Computed values

Formula  Symmetry  Case  Method  Remark  Result
cubic MgTlH3  Pm-3m, no. 221  -  HSE06@PBE  -  theoretical direct band gap 3.668 eV
WRuO4  Cmmm  -2.25% biaxial strain in the (100) plane, other dimensions held  GGA-PBE  -  electronic DOS in a window of about ±0.2 eV centered on the Fermi energy 0.462 states/eV per atom; elastic strain energy 24.44 meV per atom; average of the two in-plane principal stresses (tension taken as positive) -16.17 GPa
trigonal Mo3CrN4  P-3m1, no. 164  -  GGA-PBEsol  -  V/N 9.3 Å^3/atom
hexagonal BeLa2Sb2Te  P-6m2, no. 187  -  r²SCAN+SOC  -  effective mass of electrons 0.58 m₀
rhombohedral B5P3As2  R3m, no. 160  +2% biaxial strain in the (0001) plane  GGA-PBEsol  -  orientationally averaged effective hole mass (harmonic average) 0.267 m₀; elastic strain energy 12.11 meV per atom; average of the two in-plane principal stresses (tension taken as positive) 7.639 GPa
rhombohedral In2ScAlN4  R3m, no. 160  +0.5% biaxial strain in the (0001) plane  SevenNet-0 (machine-learned potential)  -  elastic strain energy 0.646 meV per atom; average of the two in-plane principal stresses (tension taken as positive) 1.787 GPa
delafossite AgAlO2  R-3m  -  GGA-PBE  -  isotropic shear modulus μ (Hill approximation) 58.63 GPa; polycrystalline Young's modulus (Hill) 155.7 GPa; c11 276.3 GPa; c12 77.80 GPa; c13 55.61 GPa
CsCl-type YRh  -  -2.25% uniaxial strain along [001], other dimensions held  LDA  without LO-TO splitting  highest phonon wavenumber at q = 0 (without LO–TO splitting) 160 cm-1
tetragonal Pb2BiAsO6  P4/mmm, no. 123  -  MACE-MPA-0 (machine-learned potential)  without LO-TO splitting  highest phonon wavenumber at q = 0 (without LO–TO splitting) 560 cm-1
rhombohedral ScInN2  R-3m, no. 166  -  GGA-PBE  -  lowest zone-center optical phonon frequency (negative if imaginary) 125.7 cm-1
triclinic Y2Ga2AlInN6  P1, no. 1  -1.5% uniaxial strain along [001]  LDA  -  orientationally averaged effective hole mass (harmonic average) 1.520 m₀; elastic strain energy 1.280 meV per atom; uniaxial stress σ (positive in tension) -1.962 GPa
cubic CoCu  Pm-3m, no. 221  at 10 GPa  EAM (force field)  -  V/N 10.9 Å^3/atom